With hybrid DFT (HSE06), we obtain for Sb$_{Si}$ in Si (charge-state-specific ground-state geometry) a diagonal component of the isotropic elastic dipole tensor, P$_{11}$ = P$_{22}$ = P$_{33}$ (charge state +1, E$_{F}$ at VBM, positive for lattice expansion) of 7.1 eV.

With hybrid DFT (HSE06), we obtain for Ag$_{Mg}$ in MgO (charge-state-specific ground-state geometry) (remark: not checked against measurements) a diagonal component of the isotropic elastic dipole tensor, P$_{11}$ = P$_{22}$ = P$_{33}$ (charge state -1, E$_{F}$ at VBM, positive for lattice expansion) of 12.5 eV.

Calculations on Ge$_{Zn}$ in zinc-blende ZnS (charge-state-specific ground-state geometry) with DD-r2SCAN (remark: not checked against measurements) yield a triply degenerate eigenvalue of the elastic dipole tensor (q = 0, > 0 for dilatation of the crystal) of 7.1 eV.

Calculations on C$_{As}$ in GaAs (charge-state-specific ground-state geometry) with hybrid DFT (HSE06) yield a diagonal component of the isotropic elastic dipole tensor, P$_{11}$ = P$_{22}$ = P$_{33}$ (charge state -1, E$_{F}$ at VBM, positive for lattice expansion) of -12.6 eV.

With RPBE, we obtain for Rh$_{Co}$ in fcc Co (remark: this method missed its lab check) an elastic dipole P, with P$_{ij}$ = P δ$_{ij}$ (positive for expansion of the host) of 5.0 eV.

With hybrid DFT (HSE06), we obtain for Cd$_{Si}$ in zinc-blende Si$_{0.5}$Ge$_{0.5}$ (chemically ordered alloy, most stable configuration at every charge state) (remark: not checked against measurements) a diagonal component of the isotropic elastic dipole tensor, P$_{11}$ = P$_{22}$ = P$_{33}$ (charge state -2, E$_{F}$ at VBM, positive for lattice expansion) of 6.4 eV.

With DFT (r2SCAN), we obtain for As$_{Si}$ in NiSi$_{2}$ (Fm$\bar{3}$m) (remark: not checked against measurements) an elastic dipole P, with P$_{ij}$ = P δ$_{ij}$ (positive for expansion of the host) of 5.9 eV.

Calculations on the Si$_{Al}$–H$_{i}$ center in AlAs (charge-state-specific ground-state geometry) with DFT (r2SCAN) (remark: not checked against measurements) yield a triply degenerate eigenvalue of the elastic dipole tensor (q = 0, > 0 for dilatation of the crystal) of -0.8 eV.

Calculations on interstitial Cr in diamond-cubic Ge (Fd-3m) (in its lowest form at each charge) with hybrid DFT (HSE06) yield a diagonal component of the isotropic elastic dipole tensor, P$_{11}$ = P$_{22}$ = P$_{33}$ (charge state +1, E$_{F}$ at VBM, positive for lattice expansion) of 6.1 eV.

With DFT (r2SCAN), we obtain for Zn$_{Mo}$ in Mo (remark: the same calculation in PBEsol missed its lab check) an elastic dipole P, with P$_{ij}$ = P δ$_{ij}$ (positive for expansion of the host) of -3.0 eV.

With RPBE, we obtain for Cd$_{Ta}$ in bcc Ta (remark: the same calculation in PBEsol missed its lab check) an elastic dipole P, with P$_{ij}$ = P δ$_{ij}$ (positive for expansion of the host) of 2.6 eV.